First-principles data

α-quartz germania (P3_121, no. 152), oxygen divacancy; r2SCAN; metastable transition level above valence band (+1/0) 1.33 eV
theta-aluminum oxide, oxygen divacancy; r2SCAN; metastable transition level above valence band (+2/+1) 2.48 eV; metastable transition level above valence band (+1/0) 2.64 eV
m-hafnia, tungsten at the hafnium position adjacent to interstitial oxygen; r2SCAN; metastable transition level above valence band (+1/0) 0.74 eV
rhombohedral perovskite LAO, calcium at the lanthanum position adjacent to nitrogen at the oxygen position; r2SCAN (remark: the host may rearrange around Ca_La–N_O(+1); the host may rearrange around Ca_La–N_O(0)); metastable transition level above valence band (+1/0) 0.83 eV
cubic diamond (carbon), substitutional arsenic adjacent to substitutional arsenic; r2SCAN (remark: As_C–As_C(0) is lower with its parts further apart; As_C–As_C(-1) is lower with its parts further apart); metastable transition level above valence band (0/-1) 4.43 eV
baddeleyite (zirconium dioxide), hydrogen in an interstitial position adjacent to interstitial oxygen; r2SCAN; metastable transition level above valence band (+1/0) 1.65 eV; metastable transition level above valence band (0/-1) 0.93 eV